Simulation summary

* trigonal Nb₂C [P3̄m1]: HSE06 (remark: without LO-TO splitting) maximum zone-center phonon frequency (no LO-TO splitting) 644 cm-1
* MgZrZn [P4/nmm], +3.6% biaxial strain in the (001) plane, other dimensions held: r2SCAN (remark: without LO-TO splitting) maximum zone-center phonon frequency (no LO-TO splitting) 209 cm-1
* monoclinic SnHfO₃ [P2₁/m]: PBEsol (remark: without LO-TO splitting) maximum zone-center phonon frequency (no LO-TO splitting) 672 cm-1
* cubic BeZn₃Te₄ [P4̄3m], -0.75% biaxial strain in the (111) plane: r2SCAN (remark: without LO-TO splitting) maximum zone-center phonon frequency (no LO-TO splitting) 421 cm-1
* tetragonal CaCu₂O₄ [I4₁/a]: PBEsol (remark: without LO-TO splitting) maximum zone-center phonon frequency (no LO-TO splitting) 680 cm-1
* tetragonal RhZn₂Al [I4̄m2]: HSE06 (remark: without LO-TO splitting) maximum zone-center phonon frequency (no LO-TO splitting) 295 cm-1
* eta-AuSn₄ [Ccce], -0.8% biaxial strain in the (010) plane: r2SCAN (remark: without LO-TO splitting) maximum zone-center phonon frequency (no LO-TO splitting) 139 cm-1
* trigonal In₄Al₂P₃Sb₃ [P3m1]: MACE-MPA-0 (machine-learned potential) (remark: without LO-TO splitting) maximum zone-center phonon frequency (no LO-TO splitting) 399 cm-1